Simulation summary

monoclinic ZrO2 in P2_1/c, point defect Sn_Zr; HSE06; nearest-neighbor Sn-O distance (charge state 0): 2.04 Å; off-center displacement of Sn (charge state 0): 0.06 Å; nearest-neighbor Sn-O distance (charge state -2): 2.15 Å; off-center displacement of Sn (charge state -2): 0.13 Å